Simulation summary

At the PET-OMat-S (machine-learned potential) level, CGaMnZr (space group P6̄m2) shows a bulk modulus K of 134 GPa.